First-principles data

With rev-vdW-DF2//r2SCAN+rVV10, we obtain for the etch step Cl2(g) → Cl (near the surface, with no covalent bond to it) + Cl (on a further Si), with none of the surface's bonds parted (the first reaction of Cl2 near the Si-Ge back bond of (*Ge)SiCl3; once the site has reacted with 2 Cl2; Ge in place of three of the site's Si neighbours) on Si(100)-(2×1):Cl with one Cl on each dimer atom (1.18 nm² supercell) (remark: not checked against measurements; includes the strain of a crowded layer) a reactant adsorption energy before reaction (negative means binding) of -0.19 eV.